Simulation summary

## amorphous Ga-Zn oxide (Ga:Zn = 5:1), O atom (bonded to 3 Ga; 3.93 Å from the defect) at interstitial H (charge +1; as a hydroxyl; nearest metals Ga at 2.4 Å, Ga at 2.4 Å, Ga at 2.8 Å, Zn at 2.9 Å and Ga at 3.0 Å)
r2SCAN results
remark: not checked against measurements; a learned potential made the glass; without the cell's charged background, about 0.2 eV higher per unit of positive charge; with the core hole its sign may differ
initial-state chemical shift of the O 1s binding energy from its mean in the defect-free film: 0.88 eV
O 1s binding energy shift in the initial-state approximation, relative to the same atom without the defect: 0.27 eV

## InGaZnO4 (amorphous, quench rate = 3 K/ps), O atom (bonded to 1 In, 1 Ga and 1 Zn; 3.15 Å from the defect) at an O vacancy (charge 0; the missing O was bonded to 1 In, 1 Ga and 1 Zn; nearest metals Ga at 1.6 Å, Zn at 1.6 Å, In at 1.9 Å, Ga at 3.5 Å and Ga at 3.6 Å)
r2SCAN results
remark: not checked against measurements; a learned potential made the glass; with the core hole its sign may differ
initial-state chemical shift of the O 1s binding energy from its mean in the defect-free film: -0.40 eV
O 1s binding energy shift in the initial-state approximation, relative to the same atom without the defect: 0.08 eV